Simulation summary

| crystal | symmetry | functional | remark | result |
|---|---|---|---|---|
| hexagonal ZrCo6Ge6 | #191 | r2SCAN | - | ΔE_f -0.18 eV per atom |
| monoclinic MgVP4O12 | #15 | r2SCAN+U | - | average Bader volume of Mg 4.7 Å^3; average Bader volume of V 10.1 Å^3; average Bader volume of P 2.8 Å^3; average Bader volume of O 15.8 Å^3 |
| CaCuW2O8 | P-1 | r2SCAN+U | - | magnetic moment 0.00 μ_B/atom |
| C10H8N6O4Tl2 | P21/c | r2SCAN+rVV10 | - | shear modulus 6.9 GPa; Young modulus 18.7 GPa; Poisson ratio (ν) 0.36; density 3.42 g/cm^3; bulk modulus (K) 18.8 GPa; universal anisotropy index A^U 6.0 |
| Nb3WFe8 | P3m1 | r2SCAN | - | Fermi-level density of states 0.80 per eV per atom |
| orthorhombic InNbO4 | #30 | r2SCAN | - | splitting of the top two valence bands 0.15 eV |
| HfFeCoIn | F-43m | r2SCAN | - | Fe-projected spin moment magnitude from a calculation with spin-orbit coupling 2.26 Bohr magnetons; Co-projected spin moment magnitude from a calculation with spin-orbit coupling 1.40 Bohr magnetons |
| monoclinic Pd2PtSe6 | #12 | r2SCAN+rVV10 | - | C44 37.7 GPa; C55 9.4 GPa; C66 6.9 GPa; C15 1.0 GPa; C25 4.4 GPa; C35 17.6 GPa |
| orthorhombic Tl2S3 | #36 | r2SCAN+rVV10 | - | ΔE_f -0.25 eV per atom |
| Y2Ni4GeP3 | P4mm | r2SCAN | - | Ge-site V_zz 9.00 ×10²¹ V/m²; asymmetry parameter of the electric field gradient at Ge 0.00; absolute value of eQV_zz/h at the germanium nucleus 42.7 MHz; highest Ge NQR frequency 7.11 MHz |
| pyrochlore Lu2Ti2O7 | - | r2SCAN | - | bulk modulus K 211 GPa |
| cubic Mn3FeN | #221 | r2SCAN | - | minimum manganese–nitrogen bond distance d_min 1.96 Å; minimum manganese–iron bond distance d_min 2.77 Å |
| tetragonal NiCoMnF6 | #102 | r2SCAN+U | - | pressure coefficient of the band gap dE_g/dP -35.3 meV/GPa; theoretical slope of E_g versus the natural logarithm of volume 3.91 eV; theoretical dE_g^dir/d ln V 3.89 eV; logarithmic volume derivative of the magnetic moment 0.06; bulk modulus (K) 111 GPa |
| monoclinic YAc(BO3)2 | #15 | r2SCAN | - | Y-site V_zz 6.81 ×10²¹ V/m²; asymmetry parameter of the electric field gradient at Y 0.96; Ac-site V_zz 10.0 ×10²¹ V/m²; asymmetry parameter of the electric field gradient at Ac 0.51; B-site V_zz 2.69 ×10²¹ V/m²; asymmetry parameter of the electric field gradient at B 0.09 |
| monoclinic In2TiF6 | #12 | r2SCAN+U+rVV10 shifted to the HSE06 gap | - | theoretical blueshift of the absorption onset from the bandgap 0.28 eV; direct optical absorption onset E_onset at 10 μm⁻¹ 2.61 eV; α at 589 nm (direct transitions only) 0.00 per μm; ideal solar cell efficiency η (thickness L = 0.5 μm, direct absorption) 12.5 % |
| monoclinic Fe2OF3 | #5 | r2SCAN+U | - | average Bader volume of Fe 8.6 Å^3; average Bader volume of O 13.8 Å^3; average Bader volume of F 12.8 Å^3 |
| orthorhombic CsPaMoO6 | #74 | HSE06 | - | theoretical E_g 2.65 eV |
| TbSb2O4Cl | P4/mmm | r2SCAN | - | effective mass of electrons 0.30 m_e |
| orthorhombic K2CdO2 | #60 | r2SCAN | - | pressure coefficient of the band gap dE_g/dP 52.9 meV/GPa; theoretical slope of E_g versus the natural logarithm of volume -2.43 eV; theoretical dE_g^dir/d ln V -2.69 eV; bulk modulus (K) 46.0 GPa |
| monoclinic NaCaBrCl2 | #11 | r2SCAN+rVV10 | - | mean Bader effective charge Q_B of Na 0.89 e; mean Bader effective charge Q_B of Ca 1.60 e; mean Bader effective charge Q_B of Br -0.81 e; mean Bader effective charge Q_B of Cl -0.84 e |
| tetragonal V4Mn5Ru | #123 | r2SCAN | - | local magnetic moment on Ru -0.23 Bohr magnetons |
| ScMg4Zr | Pmmm | r2SCAN | - | partial DOS of Sc 3d states at E_F per eV and Sc atom 1.45; partial DOS of Zr 4d states at E_F per eV and Zr atom 1.83 |
| half-Heusler MgCuSb | - | r2SCAN | metallic, and in good metals electrons carry most of the heat | electronic thermal conductivity from the Wiedemann–Franz law at 300 K 28 W/m·K; K/G 1.72; longitudinal acoustic velocity 4.77 km/s; shear-wave speed c_s 2.73 km/s; v_m 3.04 km/s; Debye temp. 334 K; amorphous limit of the lattice thermal conductivity 0.78 W/m·K |
| tetragonal La2Y4Ge3O2 | #139 | r2SCAN | - | mean Bader effective charge Q_B of La 1.44 e; mean Bader effective charge Q_B of Y 1.68 e; mean Bader effective charge Q_B of Ge -2.19 e; mean Bader effective charge Q_B of O -1.50 e |